DFT results

Calculations on NaNbO3 in R3c with SevenNet-0+D3(BJ) (machine-learned potential) yield a bulk modulus K of 111 GPa. Measurements on NaNbO3 (Pbcm) find a bulk modulus of 157.5 GPa (298 K). With r2SCAN+rVV10, we obtain for CuIr2 in I4/mcm a DOS within ~0.2 eV of E_F of 1.233 states/eV per atom. With PBE+rVV10L, we obtain for HfZr2CN2 in P3m1 (-3% biaxial strain in the (11-20) plane, other dimensions held) a DOS within ~0.2 eV of E_F of 0.276 states/eV per atom. Calculations on rutile (titania) with DFT (PBEsol) yield a calculated density of 4.257 g/cm³, an average nearest-neighbor distance ⟨d_NN⟩ of 1.947 Å, a lattice parameter along the a axis of 4.598 Å, a c lattice constant of 2.947 Å and a mean distance between the titanium site and the 6 closest atoms of 1.958 Å. When it is measured, the density is 4.25 g/cm³ (rutile, from X-ray cell) and a = 4.594, c = 2.958 Å (rutile, 298 K).